## SnPdCu6 (P4/mmm)
DFT-PBE results
density: 9.127 g/cm³
mean distance to the nearest neighbour: 2.643 Å
lattice constant a: 3.882 Å
lattice constant c: 7.322 Å
mean distance from the Pd site to its 12 nearest neighbours: 2.660 Å

## zincblende zinc(II) sulfide (F-43m), ε_[110] = -1.6%, uniaxial
DFT-PBE results
density: 4.023 g/cm³
mean distance to the nearest neighbour: 2.352 Å
shortest distance from Zn to its first shell of neighbours: 2.352 Å
longest distance from Zn to its first shell of neighbours: 2.359 Å
mean transverse strain: 0.460 %
experimental value: unstrained ZnS (sphalerite, F-43m): density 4.1 g/cm³